| crystal | system | functional | remark | segregation energy at the most favourable site relative to the corresponding bulk NiSi site, negative if bound [eV] |
|---|---|---|---|---|
| substitutional Zn (Si site) at the (011) twin boundary of NiSi in the MnP structure | 1.51 solute atoms per nm² | r2SCAN | not checked against measurements; the solute's site lies off the boundary plane | 0.09 |